First-principles data

| compound | symmetry | theory | remark | energy of mixing from SrTiO3 and SrZrO3 in the Pm-3m structure [meV/atom] |
|---|---|---|---|---|
| Sr2ZrTiO6 | Fm-3m | PBE | doubtful: it includes the strain energy of another functional's geometry | 1.657 |